Calculated properties

- AlMnB [C2/m, No. 12]: SOGGA calculated ε(lowest unoccupied) − ε(highest occupied) 0.000 eV
- (010)-oriented Al4Mg2Sr3 surface [C2/m, No. 12], t_film = 9.6 Å: r2SCAN meta-GGA calculated energy band gap 0.0 eV
- RhLa2Si3 [P6/mmm, No. 191], neutral La antisite on the Rh site, supercell size: 24 atoms: HSE06 hybrid DFT density of states N(E) averaged over approximately EF ± 0.4 eV 0.367 states/eV per atom
- HfAg3NaS4 [P-43m, No. 215]: AM05 calculated largest eigenvalue gap in the neighborhood of the Fermi level 1.597 eV, calculated ε(lowest unoccupied) − ε(highest occupied) 1.597 eV
- IrRuO4 [Cmmm, No. 65], neutral vacancy on the Ir sublattice, supercell size: 24 atoms: r2SCAN meta-GGA density of states N(E) averaged over approximately EF ± 0.4 eV 0.514 states/eV per atom
- ZnTe (zinc telluride) [P6422, No. 181], Rh atom occupying a Zn lattice site, 1/12 substitution: rVV10 (remark: doubtful: the moment doesn't fit the electron count, so bands are partly filled on this k-mesh) total spin moment per cell 0.883 μB, largest local magnetic moment (spin contribution) 0.483 μB
- (110)-oriented GaAuZr surface [F-43m, No. 216], t_film = 4.4 Å: HSE06 hybrid DFT calculated energy band gap 0.2 eV
- baddeleyite-type TaNO, Cu atom occupying a Ta lattice site, 1/8 substitution: PET-OMat-S+D3(BJ) (machine-learned potential) substitution energy 9.7 eV
- (010)-oriented CoCa2TeO6 surface [P21/c, No. 14], t_film = 11.2 Å: r²SCAN+rVV10 calculated energy band gap 0.8 eV
- tetragonal molybdenum digermanide, Nb atom occupying a Ge lattice site, 1/18 substitution: OFR2 (remark: doubtful: it includes the strain energy of another functional's geometry) substitution energy 1.2 eV
- CuSr, thin (11-20)-oriented layer, approximately 8 Å thick, with Au on the outermost Cu sites: HSEsol (remark: doubtful: this k-mesh is coarse for a metal) work function φ 2.9 eV
- Pt4S2Se3Te3 [P1], neutral S interstitial, 24-atom cell: r2SCAN meta-GGA density of states N(E) averaged over approximately EF ± 0.4 eV 0.262 states/eV per atom